Computed values

1. spinel CuRh2S4 (Fd-3m), (100) surface: r²SCAN surface energy σ 0.9 J m-2
2. Tl2MgTe2 (Ibam), (010) surface: r²SCAN surface energy σ 0.1 J m-2
3. Zn4SeS3 (P-43m), (110) surface: r2SCAN+rVV10 surface energy σ 0.7 J m-2
4. Sn6InTe8(0001) slab (R-3): r2SCAN+rVV10 surface energy σ 0.2 J m-2
5. Al2NiY(041) slab (Cmcm), spin polarization neglected: GGA-PBEsol surface energy σ 1.6 J m-2
6. CdCu2GeTe3S(010) slab (Cm): r²SCAN surface energy σ 0.5 J m-2
7. Nb2ZrC(100) slab (Cmmm): r2SCAN+rVV10 surface energy σ 2.5 J m-2
8. ilmenite-type NbNaO3(0001) slab (R-3): DFT-LDA surface energy σ 0.5 J m-2
9. Pr3SiS2(010) slab (Immm): r2SCAN+rVV10 surface energy σ 0.8 J m-2
10. MgBa2AsP(001) slab (Cmc21): r²SCAN (remark: may be polar) surface energy σ 0.7 J m-2
11. FeBi31O32Se16(102) slab (P4mm): r²SCAN surface energy σ 0.5 J m-2
12. IrTiHf(103) slab (Imma): r²SCAN surface energy σ 2.5 J m-2
13. NbTaSnO6(31-1) slab (Cc): r²SCAN surface energy σ 0.8 J m-2
14. Hf3GeO8(112) slab (I-42m): r²SCAN surface energy σ 1.5 J m-2
15. Ca3Ir4Ge4 (I-43m), (100) surface, another cut: r²SCAN surface energy σ 1.5 J m-2
16. Al3Cu7La2(10-1) slab (P2/m): r²SCAN surface energy σ 1.3 J m-2